First-principles data

YLiO₂ (space group P6₃/mmc)
functional: LDA+U
remark: without LO-TO splitting
highest phonon wavenumber at q = 0 (without LO–TO splitting): 912 cm⁻¹